compound & space group & functional & volume [Å³ per atom] \\
\hline
iron digermanide & P42/mnm & HSE & 16.1 \\